Calculated properties

Calculations on TaMo4 (I4/m) (ε_biax = +2.4% in the (001) plane) with DFT (r2SCAN) yield an average DOS within approximately ±0.2 eV of the Fermi level of 0.474 states/eV per atom, an E_strain of 28.36 meV per atom and a direction-averaged in-plane stress σip (positive for tension) of 11.31 GPa.
With vdW-DF-C09, we obtain for Zr3NiAgCuAl3 (P-6) an average DOS within approximately ±0.2 eV of the Fermi level of 0.542 states/eV per atom.
Calculations on CaPdGa6 (P4/mmm) (at the lattice parameters of CaPdAl6) with MS-PBEl yield an average DOS within approximately ±0.2 eV of the Fermi level of 0.310 states/eV per atom.
With DFT (PBEsol), we obtain for Cd3Cu (P4/mmm) (remark: doubtful) an average DOS within approximately ±0.2 eV of the Fermi level of 0.349 states/eV per atom and a ⟨vF⟩ of 10.10 10⁵ m/s.
Calculations on MoIr (P4/mmm) with DFT (PBEsol) yield an average DOS within approximately ±0.2 eV of the Fermi level of 0.520 states/eV per atom and a ⟨vF⟩ of 7.300 10⁵ m/s.
Calculations on Ga2Al2PN3 (P3m1) with DFT (PBEsol) yield an average DOS within approximately ±0.2 eV of the Fermi level of 0.071 states/eV per atom, a polycrystalline shear modulus in the Voigt-Reuss-Hill approximation of 69.30 GPa, a VRH-averaged elastic modulus E of 179.6 GPa, a c11 of 239.4 GPa, a c12 of 100.2 GPa and a c13 of 86.51 GPa.
With rSCAN, we obtain for ScNbRuFe (F-43m) an average DOS within approximately ±0.2 eV of the Fermi level of 0.192 states/eV per atom and a ⟨vF⟩ of 4.139 10⁵ m/s.
Calculations on TiFeNiSi2 (I-4m2) with DFT (PBEsol) yield an average DOS within approximately ±0.2 eV of the Fermi level of 0.661 states/eV per atom, a polycrystalline shear modulus in the Voigt-Reuss-Hill approximation of 87.68 GPa, a VRH-averaged elastic modulus E of 227.9 GPa, a c11 of 272.4 GPa, a c12 of 144.6 GPa and a c13 of 133.7 GPa.
With r²SCAN+D3(BJ), we obtain for Sc3Ru2Si (P4/mmm) (on the lattice of Sc3Ru2Ga) an average DOS within approximately ±0.2 eV of the Fermi level of 0.379 states/eV per atom.
With r²SCAN+SOC, we obtain for TiV2Si6 (C222) an average DOS within approximately ±0.2 eV of the Fermi level of 0.312 states/eV per atom.
With DFT (LDA), we obtain for MoPd3 (R-3m) (+6.75% shear strain between [1-100] and [11-20]) an average DOS within approximately ±0.2 eV of the Fermi level of 0.946 states/eV per atom, a ⟨vF⟩ of 4.166 10⁵ m/s, an E_strain of 11.29 meV per atom and a σ_shear of 4.091 GPa.
Calculations on GaSb3STe5 (R3m) (at 2 GPa) with DFT (LDA) yield an average DOS within approximately ±0.2 eV of the Fermi level of 0.160 states/eV per atom.